DFT results

| crystal | symmetry | system | measured | functional | remark | result |
|---|---|---|---|---|---|---|
| Be3ZnTe4 | P-43m | - | - | DFT-HSE06 | - | calculated largest energy gap near the Fermi level 2.705 eV; calculated energy of the lowest unoccupied state relative to the highest occupied state 2.705 eV |
| Li17CoO18 | C2 | intermediate pair | - | r2SCAN+rVV10 | doubtful: the cells may differ in a second way, such as a distortion that only some of them made, so their differences needn't come from the stated change | pair interaction energy (negative = attractive) -2.205 eV |
| BaAu3Si | R3m | (11-20) surface, 16.9 Å film | - | DFT-r2SCAN | doubtful: the cells may differ in a second way, such as a distortion that only some of them made, so their differences needn't come from the stated change | work function 4.19 eV |
| FeSi | Pm-3m | In substituting for Si, 1 in 16 | - | DFT-r2SCAN | - | substitution energy 2.82 eV |
| hexagonal GeSb4Te7 | - | Pd dopant on a Ge site (Pd(Ge)), sublattice concentration 1/4 | GeSb4Te7 (amorphous): optical gap 0.5 eV (film, optical transmission) | rev-vdW-DF2 | - | calculated largest energy gap near the Fermi level 0.257 eV; calculated energy of the lowest unoccupied state relative to the highest occupied state 0.000 eV |
| (010)-oriented CuTiGe surface | Pnma | 9.5 Å slab | - | DFT-r2SCAN | - | work function 4.44 eV |
| (101)-oriented CdO surface | I4/m | 10.4 Å slab | - | HISS | - | ionization energy 6.92 eV |
| SnPbGe4Si10 | Amm2 | - | - | DFT-HSE06 | - | onset energy of strong light absorption (abs. coeff. 10/μm) 2.461 eV; R at 589 nm 37.58 %; refractive index n (λ = 589 nm) 4.165; absorption index k at 589 nm 0.100; refractive index n (λ = 193 nm) 1.209; absorption index k at 193 nm 2.838 |
| (110)-oriented Fe5Co4 surface | I4/mmm | 5.9 Å slab | - | DFT-r2SCAN | - | net magnetization 2.45 μB per atom |
| Cu3Sn | - | (0001)-oriented film, thickness: approx. 8 Å | - | DFT (LDA) | doubtful: the k-mesh, or the interpolation on it, may be too coarse | work function 4.82 eV |
| cubic perovskite BaSnO3 | - | Lu dopant on a Sn site (Lu(Sn)), sublattice concentration 1/8 | - | DFT-PBEsol | - | substitution energy -3.17 eV |
| (001)-oriented TiIrGe surface | Pnma | 3.7 Å slab | - | DFT-r2SCAN | - | nearest-neighbor distance averaged over all atoms 2.480 Å; z_max − z_min of the slab's atomic positions 2.941 Å; closest atom–atom distance 2.461 Å |
| MgSc2Pd4Sn | R-3m | - | - | DFT-PBEsol | without LO-TO splitting | top zone-centre optical mode 272 cm-1 |
| (11-20)-oriented RuTlTeO6 surface | P312 | 7.9 Å slab | - | DFT-PBEsol | - | E_surf 0.47 J m⁻² |
| Ca2MgAg4Al3 | P-4m2 | - | - | OFR2 | - | density of states within about 0.4 eV of the Fermi energy 0.507 states/eV per atom |
| NbPd14Al | P4/mmm | neutral Pd vacancy (V(Pd)) (site 4 of 5), 32-atom cell, μi = μi(pure element) | - | SevenNet-0 (machine-learned potential) | - | E_form 0.92 eV |
| InSb2Se | - | neutral antisite Se on the In sublattice (Se(In)) in a sheet, 36-atom cell, μi = μi(pure element) | - | DFT-HSE06 | doubtful: it includes the strain energy of another functional's geometry | E_form 1.83 eV |
| CaPdMnGe2 | I-4m2 | - | - | MS0 | doubtful: it includes the strain energy of another functional's geometry | formation energy -0.62 eV per atom |
| ordered GaP0.2Sb0.8 | I-4 | - | - | DFT-r2SCAN | - | lattice parameter along the a axis 9.465 Å; c 5.992 Å |
| Y2Ni2O5 | P42/m | - | - | r2SCAN+rVV10 | - | effective mass of electrons 2.31 m_e |
| K4ZnSb2 | R-3m | - | - | DFT-HSE06 | - | calculated band-gap energy 1.49 eV |
| Ti3Nb2Al2C3 | R-3m | neutral antisite Nb on the Al sublattice (Nb(Al)), 40-atom cell, μi = μi(pure element) | - | r2SCAN+D3(BJ)-ATM | - | E_form 1.61 eV |
| MoPtPdNi | P4mm | Fe dopant on a Pt site (Fe(Pt)), sublattice concentration 1/8 | - | DFT-PBEsol | - | density of states within about 0.4 eV of the Fermi energy 0.927 states/eV per atom; spin polarization ratio near the Fermi energy -5.24 %; cell spin magnetic moment 3.32 μ_B; maximum atom-resolved spin moment 2.805 μ_B |
| ordered In0.375Ga0.375Al0.25As | R3m | neutral antisite In on the Ga sublattice (In(Ga)) (site 1 of 3), 64-atom simulation cell | - | r2SCAN+D3(BJ)-ATM | - | calculated largest energy gap near the Fermi level 0.493 eV; calculated energy of the lowest unoccupied state relative to the highest occupied state 0.493 eV |
| Co2Ir3Al5 | C2/m | - | - | MACE-MPA-0 (machine-learned potential) | - | formation energy -0.81 eV per atom |
| Ru3Ir | P63/mmc | Fe substituting for Ru, 1 in 18 | - | GAM | doubtful: it includes the strain energy of another functional's geometry | substitution energy 0.32 eV |
| BaPdInSn2 | - | (100)-oriented film, slab thickness of about 10 Å, indexed in the ordered cell, In atoms nearest the surface replaced with Ga | - | HSE12s+SOC | - | density of states within about 0.2 eV of the Fermi energy 0.444 states/eV per atom |
| U2N2Te | I4/mmm | C substituting for N, 1 in 10 | - | DFT (LDA) | - | density of states within about 0.4 eV of the Fermi energy 1.821 states/eV per atom; spin polarization ratio near the Fermi energy 80.43 %; cell spin magnetic moment 18.88 μ_B; maximum atom-resolved spin moment 1.441 μ_B |
| (101)-oriented Mg2NbPd3 surface | P4/mmm | 8.5 Å slab | - | PET-OMat-S (machine-learned potential) | - | E_surf 1.48 J m⁻² |
| Fe-langasite Sr3Fe3Si2NbO14 | - | Al dopant on a Si site (Al(Si)), sublattice concentration 1/6 | - | DFT-PBEsol | not the ground state | cell spin magnetic moment 44 μ_B; maximum atom-resolved spin moment 3.663 μ_B |
| RbSO2H | C2/m | neutral Rb vacancy (V(Rb)) (10-fold site), 40-atom cell, μi = μi(pure element) | - | DFT-PBEsol | doubtful: the cell isn't fully relaxed | E_form 4.40 eV |
| Cd2HgSeTe2 | Cmc21 | (010) surface, 3.9 Å film | - | DFT-r2SCAN | - | E_surf 0.19 J m⁻² |